DFT results

D019 MoIr3
functional: r2SCAN+rVV10
remark: doubtful
mean density of states in a window of roughly ±0.2 eV centred on E_F: 0.643 states/eV per atom

intermetallic TaVW2 in No. 225
functional: HSEsol
mean density of states in a window of roughly ±0.2 eV centred on E_F: 0.666 states/eV per atom
average electron speed at the Fermi level: 7.038 10⁵ m/s

MgTiAg4 in Cmmm, +1.5% uniaxial strain along [100], other dimensions held
functional: r2SCAN+SOC
mean density of states in a window of roughly ±0.2 eV centred on E_F: 0.456 states/eV per atom

intermetallic IrCo3Ni3 in No. 160
functional: PBEsol
mean density of states in a window of roughly ±0.2 eV centred on E_F: 1.347 states/eV per atom
degree of spin polarisation around E_F: -49.13 %
maximum local spin moment: 1.740 μB